Compound & Space group & Case & Theory & V/N [Å3/atom] \\
\hline
K$_2$HfF$_4$BrCl & Cm, #8 & under 6 GPa & GGA-PBEsol & 17.4 \\
Mg$_3$Zn$_2$ & P$\bar{3}$m1, #164 & - & r²SCAN & 19.7 \\